Calculated properties

Q: What does B3LYP+SOC give for rhombohedral PbBaFr$_2$F$_6$ (R3)?
A: The maximum phonon frequency at Γ (simulation cell) is 379.7 cm⁻¹ and the FrPbF$_3$–FrBaF$_3$ mixing energy (R3c endmembers as reference) is 4.183 meV/atom.

Task: estimate the PET-OMAD-S (machine-learned potential) result for hexagonal KBC (P$\bar{6}$m2).
Answer: average volume per atom 11.3 Å3/atom

Q: What does PET-OMAD-S (machine-learned potential) give for Sc6B2InSn (Fm-3m)?
A: The v$_t$ (polycrystal) is 3.664 km/s and the Debye temperature from elastic wave velocities is 446.0 K.

Task: estimate the MACE-MPA-0 (machine-learned potential) result for cubic Pd$_3$Si (Pm$\bar{3}$m).
Answer: average volume per atom 14.6 Å3/atom

Task: estimate the PBEsol+D3(BJ) result for tetragonal CaKCsH$_4$ (I4mm).
Answer: bulk elastic modulus 20 GPa

Task: estimate the DFT (LDA) result for rhombohedral TaScC$_2$ (R$\bar{3}$m).
Answer: ΔE$_f$ -0.76 eV/atom

Task: estimate the r²SCAN+D3(BJ)-ATM result for monoclinic ScAgSO$_5$ (C2/c).
Answer: ⟨ε$_∞$⟩ 3.427 and directionally averaged long-wavelength refractive index 1.851

Q: What does DFT-PBEsol give for monoclinic CdAg$_2$GeSeTe$_3$ (Cm) (+1% axial strain in the [100] direction) (remark: without LO-TO splitting)?
A: The maximum zone-center phonon frequency (no LO-TO splitting) is 233 cm⁻¹.

Task: estimate the WC result for trigonal SrNa$_2$S$_2$ (P$\bar{3}$m1).
Answer: hole effective mass (harmonic mean over directions) 1.550 m0

Task: estimate the SevenNet-0 (machine-learned potential) result for tetragonal AlLa$_2$CaO (P4/mmm).
Answer: elastic stiffness c44 27.73 GPa, Voigt-Reuss-Hill Poisson ratio ν$_{VRH}$ 0.319, polycrystalline longitudinal sound velocity 4.442 km/s, v$_t$ (polycrystal) 2.292 km/s and Debye temperature from elastic wave velocities 263.4 K

Task: estimate the DFT-PBEsol result for orthorhombic La$_4$O$_4$TeS (Cmmm) (remark: without LO-TO splitting).
Answer: maximum zone-center phonon frequency (no LO-TO splitting) 535 cm⁻¹

Q: What does PET-OMat-S (machine-learned potential) give for tetragonal Ga$_2$CuNi (I$\bar{4}$m2)?
A: The isotropic shear modulus μ (Hill approximation) is 35.91 GPa, the Hill-averaged Young's modulus is 98.12 GPa, the elastic stiffness c11 is 158.4 GPa, the elastic stiffness c12 is 124.6 GPa, the elastic stiffness c13 is 91.75 GPa and the elastic stiffness c33 is 169.7 GPa.